Simulation summary

1. KZn4AsP2 (R-3m), temperature: 300, doping: 20: a constant relaxation time in r2SCAN with spin-orbit coupling n-type Seebeck coefficient S (CRTA, n = 10²⁰ cm⁻³, T = 300 K) -195 uV/K, S (p-type, 10²⁰ cm⁻³, 300 K, constant τ) 116 uV/K
2. NO$_{2}$BrF$_{4}$ (C2/m): hybrid DFT (HSE06) calculated band-gap energy 3.5 eV
3. Hg$_{2}$SiTe$_{4}$ (I-4): HSE06 with spin-orbit coupling calculated band-gap energy 1.0 eV
4. Cu$_{4}$PtSc (F-43m): DFT (r2SCAN) formation energy per atom -0.4 eV per atom
5. Sn$_{2}$Hg$_{3}$Rb$_{2}$F$_{12}$ (C2/m): r2SCAN+rVV10 with independent particles and HSE06's gap, at 589 nm double refraction at 589 nm (if that is longer than the direct-gap wavelength) 0.647, refractive index n at 589 nm (below the direct band gap) 1.93
6. SrRa$_{2}$Cl$_{6}$ (P-62m): PBE0 E$_{g}$ (PBE0) 6.42 eV
7. LuSI (Pmmn): r2SCAN+D4 net magnetic moment μ 0.0 μB/atom
8. PtO(SO4) (P-1): r2SCAN+D4 calculated minimum direct band gap 0.44 eV
9. Hf$_{3}$GeO$_{8}$ (P2): DFT (r2SCAN) (remark: without LO-TO splitting) highest optical phonon frequency at Γ 787 cm⁻¹
10. SnZrO$_{3}$ (R-3): r2SCAN+rVV10 formation energy per atom -2.7 eV per atom
11. CsB(OH)$_{4}$·2H$_{2}$O (C2): hybrid DFT (HSE06) calculated minimum direct band gap 6.97 eV
12. SnCuNd$_{3}$S$_{7}$ (P6$_{3}$): DFT (r2SCAN) clamped-ion permittivity ε$_{∞}$ computed with the r2SCAN functional 7.03
13. PdBaSb (P2$_{1}$3): r2SCAN with spin-orbit coupling mean spin-splitting energy ⟨ΔE⟩ at E$_{F}$ (r²SCAN) 32 meV
14. L12 Co$_{3}$Ta: DFT (r2SCAN) maximum local magnetic moment 0.84 μB, spontaneous magnetization 0.45 T, Fermi-level spin polarization magnitude 92 %, ferromagnetic stabilization energy relative to the lowest competing magnetic order 25 meV per magnetic atom
15. rocksalt ZrS (Fm-3m): r2SCAN, from the optical spectrum plasma frequency ω$_{p}$ of the free electrons 9.05 eV
16. CaPt2Al2 (P4/nmm): r2SCAN+rVV10 V/N 18 A^3/atom
17. W$_{3}$TiCs$_{2}$O$_{12}$ (R-3m): r2SCAN, on the structure from HSE06 high-frequency dielectric constant calculated with r2SCAN 5.33
18. RbBSe$_{2}$ (C2/c): DD-r2SCANH with spin-orbit coupling E$_{g}$^dir − E$_{g}$ (DD-r2SCANH) 0.25 eV
19. BaTeO$_{3}$ (Pm-3m): r2SCAN+rVV10 formation energy per atom -2.0 eV per atom
20. FeCaLiAs$_{2}$ (P4/nmm): DFT-PBEsol ρ 5.01 g/cm^3, density of states at the Fermi energy 0.39 per eV per atom
21. OsThSi (P4/nmm): DFT (r2SCAN) net magnetic moment μ 0.1 μB/atom
22. Nb$_{3}$CsS$_{6}$ (P1): DFT (r2SCAN) net magnetic moment μ 0.0 μB/atom
23. KBH4 (P3m1): the Wannier-Mott model (on r2SCAN's masses and permittivity) Wannier-Mott exciton binding energy 1.251 eV, a$_{exc}$ (Wannier-Mott) 2.4 Å
24. tetragonal SrSnO3 (I4/mcm): r2SCAN, averaged at 300 K average effective mass of holes 2.13 m0